## ZnO doped to 10^15.5 cm⁻³ with lithium and grown at 1050 °C with the anion chemical potential a fraction 1 of the way from the anion-poor to the anion-rich limit
HSE (33% exact exchange) defect energies in mass-action equations results
Fermi level at 300 K: 0.487 eV
log10 of the solubility per cm³: 20.19
supersaturation: -1.35 eV

## crystal of GeO₂ with gallium doping of 10^19.3 per cm³, thermally annealed at 375 °C following 700 °C growth at anion share 0.9 under hydrogen at 10^−0.5 bar
Our DFT code (r2SCAN) results
remark: hydrogen from H2 or its compound with the anion, whichever gives it the lower chemical potential
Fermi level at 300 K: 0.0544 eV
acceptor level: 0.112 eV
log10 of the compensating charge per cm³: 13.31
log10 of the solubility per cm³: 19.55
supersaturation: -0.0882 eV

## GaN doped to 10^16.65 cm⁻³ with magnesium and grown at 1050 °C with the anion chemical potential a fraction 0 of the way from the anion-poor to the anion-rich limit
VASP (PBEsol) results
Fermi level at 300 K: 0.272 eV
acceptor level: 0.218 eV